{"compound": "rhombohedral NiMnAl2O6", "space_group": "R3", "method": "r²SCAN+U", "crystal density [g/cm³]": 4.87}
{"compound": "tetragonal Na4SiSe4", "space_group": "P4_2/nmc", "method": "r²SCAN+rVV10", "crystal density [g/cm³]": 2.72, "cohesion energy [eV per atom]": 3.32}
{"compound": "hexagonal ScAgGe", "space_group": "P-62m", "method": "DFT (r2SCAN)", "crystal density [g/cm³]": 6.79, "decomposition energy ΔEd (compound minus competing phases) [meV/atom]": -5, "cohesion energy [eV per atom]": 4.19, "density of states at the Fermi energy [per eV per atom]": 0.15}
{"compound": "BaHgBO3", "space_group": "C2/m", "method": "DFT (r2SCAN)", "crystal density [g/cm³]": 6.03, "decomposition energy ΔEd (compound minus competing phases) [meV/atom]": 30, "cohesion energy [eV per atom]": 5.14}
{"compound": "orthorhombic CaAcV2O6", "space_group": "Imm2", "method": "DFT (r2SCAN)", "crystal density [g/cm³]": 6.64, "decomposition energy ΔEd (compound minus competing phases) [meV/atom]": -1, "cohesion energy [eV per atom]": 6.36, "density of states at the Fermi energy [per eV per atom]": 0.26}
{"compound": "double perovskite La2MgZrO6", "method": "DFT (r2SCAN)", "crystal density [g/cm³]": 6.13, "decomposition energy ΔEd (compound minus competing phases) [meV/atom]": 4, "cohesion energy [eV per atom]": 6.83}
{"compound": "cubic Ir2CuSn", "space_group": "Fm-3m", "method": "DFT (PBE)", "crystal density [g/cm³]": 15.41, "decomposition energy ΔEd (compound minus competing phases) [meV/atom]": 112, "cohesion energy [eV per atom]": 5.33, "density of states at the Fermi energy [per eV per atom]": 0.35}
{"compound": "orthorhombic Na2SiO3", "space_group": "Cmc2_1", "method": "DFT (r2SCAN)", "crystal density [g/cm³]": 2.65, "decomposition energy ΔEd (compound minus competing phases) [meV/atom]": -52, "cohesion energy [eV per atom]": 5.11, "expt.": "density 2.61 g/cm³ (298 K)"}
{"compound": "tetragonal RbNaCrO4", "space_group": "I-4", "method": "DFT (r2SCAN)", "crystal density [g/cm³]": 2.87, "decomposition energy ΔEd (compound minus competing phases) [meV/atom]": 58, "cohesion energy [eV per atom]": 4.44}
{"compound": "SnNbS2", "space_group": "P63/mmc", "method": "DFT (PBE)", "crystal density [g/cm³]": 5.34, "decomposition energy ΔEd (compound minus competing phases) [meV/atom]": -5, "cohesion energy [eV per atom]": 4.97, "density of states at the Fermi energy [per eV per atom]": 0.28, "expt.": "density 5.51 g/cm³ (X-ray density, X-ray powder diffraction)"}
{"compound": "orthorhombic Pd3Ag2HgTe2", "space_group": "Pmma", "method": "r²SCAN+rVV10", "crystal density [g/cm³]": 10.68, "decomposition energy ΔEd (compound minus competing phases) [meV/atom]": 34, "cohesion energy [eV per atom]": 3.40, "density of states at the Fermi energy [per eV per atom]": 0.43}
{"compound": "monoclinic CeMg8Zn", "space_group": "C2/m", "method": "DFT (r2SCAN)", "crystal density [g/cm³]": 2.95, "decomposition energy ΔEd (compound minus competing phases) [meV/atom]": 80, "cohesion energy [eV per atom]": 1.92, "density of states at the Fermi energy [per eV per atom]": 0.59}